First-principles data

At the DFT (r2SCAN) level, magnesium titanium nitride (Mg₄TiN₄) in Cmcm shows a bulk modulus B_0 of 138 GPa.